{"compound": "gaseous FCO⁻", "system": "singlet, much stretched, anion of: fluoroformyl radical", "method": "ωB97X-D3(BJ)", "Hirshfeld charge on the C atom [e]": -0.15, "Hirshfeld charge on the O atom [e]": -0.29, "Hirshfeld charge on the F atom [e]": -0.56}
{"compound": "gaseous CClBr3⁻", "system": "doublet, anion of: tribromochloromethane", "method": "ωB97X-D3(BJ)", "Hirshfeld charge on the C atom [e]": -0.11, "Hirshfeld charge on the Cl atom [e]": -0.09, "least positive Hirshfeld charge on one Br atom [e]": -0.58, "most positive Hirshfeld charge on one Br atom [e]": -0.11, "Hirshfeld spin population on the C atom": 0.45, "Hirshfeld spin population on the Cl atom": 0.07}
{"compound": "gaseous CO2", "system": "name: carbon dioxide", "method": "ωB97X-D3(BJ)", "Hirshfeld charge on the C atom [e]": 0.35, "Hirshfeld charge on each O atom [e]": -0.18}
{"compound": "gaseous CHClI2⁺", "system": "doublet, rearranged, cation of: chlorodiiodomethane", "method": "ωB97X-D3(BJ)", "Hirshfeld charge on the C atom [e]": -0.04, "Hirshfeld charge on the H atom [e]": 0.10, "Hirshfeld charge on the Cl atom [e]": 0.10, "Hirshfeld charge on each I atom [e]": 0.42, "Hirshfeld spin population on the C atom": 0.02, "Hirshfeld spin population on the H atom": 0.00}